* bismuth oxysulfide in Pnnm: r2SCAN+rVV10 lattice thermal conductivity along a at 300 K by the Boltzmann equation in r2SCAN 2.20 W/(m K), lattice thermal conductivity along b at 300 K by the Boltzmann equation in r2SCAN 1.20 W/(m K), lattice thermal conductivity along c at 300 K by the Boltzmann equation in r2SCAN 2.27 W/(m K), free path beyond which half of the heat is carried at 300 K by the Boltzmann equation in r2SCAN 2.2 nm, mean lattice thermal conductivity with one isotope of each element at 300 K by the Boltzmann equation in r2SCAN 1.89 W/(m K), share of the heat-carrying phonons' scattering that is by four-phonon collisions at 300 K by the Boltzmann equation in r2SCAN 21.0 %
* beryllium telluride in F-43m: r²SCAN lattice thermal conductivity along a at 300 K by the Boltzmann equation in r2SCAN 77.25 W/(m K), lattice thermal conductivity along b at 300 K by the Boltzmann equation in r2SCAN 77.25 W/(m K), lattice thermal conductivity along c at 300 K by the Boltzmann equation in r2SCAN 77.25 W/(m K), free path beyond which half of the heat is carried at 300 K by the Boltzmann equation in r2SCAN 161.9 nm, mean lattice thermal conductivity with one isotope of each element at 300 K by the Boltzmann equation in r2SCAN 152.78 W/(m K), share of the heat-carrying phonons' scattering that is by four-phonon collisions at 300 K by the Boltzmann equation in r2SCAN 10.0 %
* potassium tetrasilicate in P-1: r²SCAN lattice thermal conductivity along a at 300 K by the Boltzmann equation in r2SCAN 2.14 W/(m K), lattice thermal conductivity along b at 300 K by the Boltzmann equation in r2SCAN 0.81 W/(m K), lattice thermal conductivity along c at 300 K by the Boltzmann equation in r2SCAN 1.10 W/(m K), free path beyond which half of the heat is carried at 300 K by the Boltzmann equation in r2SCAN 1.8 nm, mean lattice thermal conductivity with one isotope of each element at 300 K by the Boltzmann equation in r2SCAN 1.43 W/(m K), share of the heat-carrying phonons' scattering that is by four-phonon collisions at 300 K by the Boltzmann equation in r2SCAN 24.7 %
* MgSnSb2 in I-42d: r2SCAN+rVV10 lattice thermal conductivity along a at 300 K by the Boltzmann equation in r2SCAN 7.88 W/(m K), lattice thermal conductivity along b at 300 K by the Boltzmann equation in r2SCAN 7.88 W/(m K), lattice thermal conductivity along c at 300 K by the Boltzmann equation in r2SCAN 7.93 W/(m K), free path beyond which half of the heat is carried at 300 K by the Boltzmann equation in r2SCAN 325.9 nm, mean lattice thermal conductivity with one isotope of each element at 300 K by the Boltzmann equation in r2SCAN 8.01 W/(m K), share of the heat-carrying phonons' scattering that is by four-phonon collisions at 300 K by the Boltzmann equation in r2SCAN 19.2 %
* AgGaSnS4 in I-4: r2SCAN+rVV10 lattice thermal conductivity along a at 300 K by the Boltzmann equation in r2SCAN 2.56 W/(m K), lattice thermal conductivity along b at 300 K by the Boltzmann equation in r2SCAN 2.56 W/(m K), lattice thermal conductivity along c at 300 K by the Boltzmann equation in r2SCAN 2.63 W/(m K), free path beyond which half of the heat is carried at 300 K by the Boltzmann equation in r2SCAN 48.7 nm, mean lattice thermal conductivity with one isotope of each element at 300 K by the Boltzmann equation in r2SCAN 2.61 W/(m K), share of the heat-carrying phonons' scattering that is by four-phonon collisions at 300 K by the Boltzmann equation in r2SCAN 24.4 %
* NiInCr4Se8 in F-43m: r²SCAN (remark: without scattering by spins) lattice thermal conductivity along a at 300 K by the Boltzmann equation in r2SCAN 8.36 W/(m K), lattice thermal conductivity along b at 300 K by the Boltzmann equation in r2SCAN 8.36 W/(m K), lattice thermal conductivity along c at 300 K by the Boltzmann equation in r2SCAN 8.36 W/(m K), mean lattice thermal conductivity with one isotope of each element at 300 K by the Boltzmann equation in r2SCAN 8.54 W/(m K), lattice thermal conductivity in its best direction at 300 K by the Boltzmann equation in r2SCAN 8.36 W/(m K)
* AgMgInTe3 in Cm: r2SCAN+rVV10 lattice thermal conductivity along a at 300 K by the Boltzmann equation in r2SCAN 1.67 W/(m K), lattice thermal conductivity along b at 300 K by the Boltzmann equation in r2SCAN 2.05 W/(m K), lattice thermal conductivity along c at 300 K by the Boltzmann equation in r2SCAN 1.56 W/(m K), free path beyond which half of the heat is carried at 300 K by the Boltzmann equation in r2SCAN 53.9 nm, mean lattice thermal conductivity with one isotope of each element at 300 K by the Boltzmann equation in r2SCAN 1.78 W/(m K), share of the heat-carrying phonons' scattering that is by four-phonon collisions at 300 K by the Boltzmann equation in r2SCAN 31.2 %
* ZrSn2O6 in P4_2/mnm: r²SCAN lattice thermal conductivity along a at 300 K by the Boltzmann equation in r2SCAN 22.71 W/(m K), lattice thermal conductivity along b at 300 K by the Boltzmann equation in r2SCAN 22.71 W/(m K), lattice thermal conductivity along c at 300 K by the Boltzmann equation in r2SCAN 29.79 W/(m K), free path beyond which half of the heat is carried at 300 K by the Boltzmann equation in r2SCAN 78.2 nm, mean lattice thermal conductivity with one isotope of each element at 300 K by the Boltzmann equation in r2SCAN 25.97 W/(m K), share of the heat-carrying phonons' scattering that is by four-phonon collisions at 300 K by the Boltzmann equation in r2SCAN 3.9 %
* hexagonal YGaO3 in P6_3cm: r²SCAN lattice thermal conductivity along a at 300 K by the Boltzmann equation in r2SCAN 9.55 W/(m K), lattice thermal conductivity along b at 300 K by the Boltzmann equation in r2SCAN 9.55 W/(m K), lattice thermal conductivity along c at 300 K by the Boltzmann equation in r2SCAN 14.72 W/(m K), free path beyond which half of the heat is carried at 300 K by the Boltzmann equation in r2SCAN 103.7 nm, mean lattice thermal conductivity with one isotope of each element at 300 K by the Boltzmann equation in r2SCAN 11.38 W/(m K), share of the heat-carrying phonons' scattering that is by four-phonon collisions at 300 K by the Boltzmann equation in r2SCAN 3.0 %
* calcium ferrite-type CaAl2O4 in Pnma: r²SCAN lattice thermal conductivity along a at 300 K by the Boltzmann equation in r2SCAN 10.60 W/(m K), lattice thermal conductivity along b at 300 K by the Boltzmann equation in r2SCAN 22.21 W/(m K), lattice thermal conductivity along c at 300 K by the Boltzmann equation in r2SCAN 9.70 W/(m K), free path beyond which half of the heat is carried at 300 K by the Boltzmann equation in r2SCAN 20.1 nm, mean lattice thermal conductivity with one isotope of each element at 300 K by the Boltzmann equation in r2SCAN 14.34 W/(m K), share of the heat-carrying phonons' scattering that is by four-phonon collisions at 300 K by the Boltzmann equation in r2SCAN 3.4 %
* TiSn2O6 in P4_2/mnm: r²SCAN lattice thermal conductivity along a at 300 K by the Boltzmann equation in r2SCAN 17.61 W/(m K), lattice thermal conductivity along b at 300 K by the Boltzmann equation in r2SCAN 17.61 W/(m K), lattice thermal conductivity along c at 300 K by the Boltzmann equation in r2SCAN 21.21 W/(m K), free path beyond which half of the heat is carried at 300 K by the Boltzmann equation in r2SCAN 62.8 nm, mean lattice thermal conductivity with one isotope of each element at 300 K by the Boltzmann equation in r2SCAN 19.26 W/(m K), share of the heat-carrying phonons' scattering that is by four-phonon collisions at 300 K by the Boltzmann equation in r2SCAN 3.6 %
* Ag2MgMnO4 in P2/m: r²SCAN (remark: without scattering by spins) lattice thermal conductivity along a at 300 K by the Boltzmann equation in r2SCAN 15.64 W/(m K), lattice thermal conductivity along b at 300 K by the Boltzmann equation in r2SCAN 28.40 W/(m K), lattice thermal conductivity along c at 300 K by the Boltzmann equation in r2SCAN 29.71 W/(m K), mean lattice thermal conductivity with one isotope of each element at 300 K by the Boltzmann equation in r2SCAN 25.54 W/(m K), lattice thermal conductivity in its best direction at 300 K by the Boltzmann equation in r2SCAN 30.97 W/(m K)
* AgZn2GaS4 in I-42m: r²SCAN lattice thermal conductivity along a at 300 K by the Boltzmann equation in r2SCAN 4.96 W/(m K), lattice thermal conductivity along b at 300 K by the Boltzmann equation in r2SCAN 4.96 W/(m K), lattice thermal conductivity along c at 300 K by the Boltzmann equation in r2SCAN 4.23 W/(m K), free path beyond which half of the heat is carried at 300 K by the Boltzmann equation in r2SCAN 93.4 nm, mean lattice thermal conductivity with one isotope of each element at 300 K by the Boltzmann equation in r2SCAN 4.78 W/(m K), share of the heat-carrying phonons' scattering that is by four-phonon collisions at 300 K by the Boltzmann equation in r2SCAN 24.0 %
* lithium scandate in R-3m: r²SCAN lattice thermal conductivity along a at 300 K by the Boltzmann equation in r2SCAN 6.03 W/(m K), lattice thermal conductivity along b at 300 K by the Boltzmann equation in r2SCAN 6.03 W/(m K), lattice thermal conductivity along c at 300 K by the Boltzmann equation in r2SCAN 3.65 W/(m K), free path beyond which half of the heat is carried at 300 K by the Boltzmann equation in r2SCAN 6.0 nm, mean lattice thermal conductivity with one isotope of each element at 300 K by the Boltzmann equation in r2SCAN 5.26 W/(m K), share of the heat-carrying phonons' scattering that is by four-phonon collisions at 300 K by the Boltzmann equation in r2SCAN 26.0 %
* GaSiO3 in P-31m: r²SCAN lattice thermal conductivity along a at 300 K by the Boltzmann equation in r2SCAN 29.23 W/(m K), lattice thermal conductivity along b at 300 K by the Boltzmann equation in r2SCAN 29.23 W/(m K), lattice thermal conductivity along c at 300 K by the Boltzmann equation in r2SCAN 28.87 W/(m K), free path beyond which half of the heat is carried at 300 K by the Boltzmann equation in r2SCAN 273.9 nm, mean lattice thermal conductivity with one isotope of each element at 300 K by the Boltzmann equation in r2SCAN 29.40 W/(m K), share of the heat-carrying phonons' scattering that is by four-phonon collisions at 300 K by the Boltzmann equation in r2SCAN 4.0 %
* indium(III) arsenide: r2SCAN+rVV10 lattice thermal conductivity along a at 300 K by the Boltzmann equation in r2SCAN 26.81 W/(m K), lattice thermal conductivity along b at 300 K by the Boltzmann equation in r2SCAN 26.81 W/(m K), lattice thermal conductivity along c at 300 K by the Boltzmann equation in r2SCAN 26.81 W/(m K), free path beyond which half of the heat is carried at 300 K by the Boltzmann equation in r2SCAN 434.8 nm, mean lattice thermal conductivity with one isotope of each element at 300 K by the Boltzmann equation in r2SCAN 26.87 W/(m K), share of the heat-carrying phonons' scattering that is by four-phonon collisions at 300 K by the Boltzmann equation in r2SCAN 24.0 %; vs experiment: thermal conductivity = 27 W/(m K) (zincblende, 298 K), thermal conductivity = 0.26 W/(cm K), or 26 W/(m K) (300 K)